{"compound": "CuNiY", "system": "(110) slab, about 9 Å thick (on the ordered crystal's own axes), with Au for the outermost Cu", "method": "mBEEF", "work function [eV]": 3.6}
{"compound": "Cr2W", "space_group": "No. 194", "system": "(10-10) slab, 12.4 Å film", "method": "r2SCAN+rVV10", "work function [eV]": 4.6}
{"compound": "AuAg4", "space_group": "I4/m", "system": "(110) surface, 4.5 Å film", "method": "PBEsol", "work function [eV]": 4.3}
{"compound": "EuHg", "space_group": "Pm-3m", "system": "(110) surface, 8.1 Å film", "method": "r2SCAN", "work function [eV]": 2.9}